compound & symmetry & case & functional & remark & result \\
\hline
α-quartz GeO$_{2}$ & - & N–Y complex (NO–YGe), ground-state structure at each charge state q & r²SCAN & the pair may not be bound; the supercell may bias an open shell's anisotropy; not checked against measurements & slope of the formation energy with tensile biaxial strain in the (001) plane (charge -1, Fermi level at the valence band top) -84 meV/%; slope of the formation energy with tensile strain under uniaxial stress along [100] (charge -1, Fermi level at the valence band top, minimum over orientations) -57 meV/%; slope of the formation energy with tensile strain under uniaxial stress along [100] (charge -1, Fermi level at the valence band top, maximum over orientations) 18 meV/% \\
m-ZrO$_{2}$ & - & Al–Ta complex (AlZr–TaZr), ground-state structure at each charge state q & r²SCAN & the supercell may bias an open shell's anisotropy; not checked against measurements & slope of the formation energy with tensile biaxial strain in the (001) plane (charge -1, Fermi level at the valence band top) 231 meV/%; slope of the formation energy with tensile strain under uniaxial stress along [100] (charge -1, Fermi level at the valence band top) -5 meV/% \\
HfZrO4 & Pc & Ta on Hf's site next to Y on Zr's site, an ordered alloy, in its lowest form at each charge & DD-r²SCAN & the supercell may bias an open shell's anisotropy; not checked against measurements & slope of the formation energy with tensile biaxial strain in the (001) plane (charge -1, Fermi level at the valence band top) -84 meV/%; slope of the formation energy with tensile strain under uniaxial stress along [100] (charge -1, Fermi level at the valence band top) 13 meV/% \\
monoclinic HfO$_{2}$ & P2$_{1}$/c, no. 14 & Ti–vacancy complex (TiHf–VO), ground-state structure at each charge state q & r²SCAN & the supercell may bias an open shell's anisotropy; not checked against measurements & slope of the formation energy with tensile biaxial strain in the (001) plane (charge 0) 46 meV/%; slope of the formation energy with tensile strain under uniaxial stress along [100] (charge 0) 3 meV/% \\
hafnon (HfSiO$_{4}$) & - & La–P complex (LaHf–PSi), ground-state structure at each charge state q & HSEsol & the supercell may bias an open shell's anisotropy; not checked against measurements & slope of the formation energy with tensile biaxial strain in the (001) plane (charge +1, Fermi level at the valence band top) -309 meV/%; slope of the formation energy with tensile strain under uniaxial stress along [100] (charge +1, Fermi level at the valence band top, minimum over orientations) -170 meV/%; slope of the formation energy with tensile strain under uniaxial stress along [100] (charge +1, Fermi level at the valence band top, maximum over orientations) -122 meV/% \\